DFT results

[rev-vdW-DF2] Hf(CH3O) + H → Hf + CH3OH, all adsorbed, on Si-terminated HfSi(210) (axes b < c < a) (remark: this method puts whole depositions too far uphill): ΔrE for separately adsorbed species = 1.60 eV